(100) GaMo₄Se₄Te₄ surface (F4̄3m); r2SCAN; E_vac − E_VBM: 5.07 eV
Pb₄S₄SnTe (R3m); perturbation theory (r2SCAN); electronic contribution to the dielectric constant as entered in AMSET: 18.4